DFT results

We ran r²SCAN on antifluorite dilithium telluride in Fm-3m, No. 225 and found that its r2SCAN harmonic CV per unit volume at T = 298 K is 1.62 MJ/(m³·K).